Computed values

MgF2 (110), ligand transfer F* + Zn(CH3)2 → CH3* + ZnF(CH3), which hands CH3 to a top Mg atom (originally bonded to 5 F), surface area of 1.58 nm² per cell; r2SCAN+rVV10 (remark: the ligand ends on another atom); C-Mg distance in the product between the atoms that were meant to bond: 3.80 Å